Calculated properties

HfTiSe2Te2 in P2/m, +1% uniaxial strain along [010]; rVV10; mean atomic volume 27 Å3/atom
wurtzite AlP in P63mc, +1.6% biaxial strain in the (0001) plane; GFN1-xTB (tight binding); mean atomic volume 22 Å3/atom
HfP2 in P4/nmm; SevenNet-l3i5 (machine-learned potential); mean atomic volume 16 Å3/atom
NaGeAs in P63mc; v2-sregTM; theoretical E_g 0.4 eV